Computed values

[r2SCAN meta-GGA] InGaZnO4 in the amorphous state, O atom (bonded to 3 In and 1 Ga; 2.56 Å from the defect) at interstitial H (charge -1; as H on metal; nearest metals In at 1.8 Å, In at 1.8 Å, Ga at 2.7 Å, Ga at 3.1 Å and In at 3.2 Å) (remark: not checked against measurements; a learned potential made the glass; usually not the lowest form at this charge; without the cell's charged background, about 0.2 eV higher per unit of positive charge; with the core hole its sign may differ): initial-state O 1s binding energy relative to the average for oxygen in the defect-free film = -0.29 eV, O 1s binding energy shift in the initial-state approximation, relative to the same atom without the defect = -0.26 eV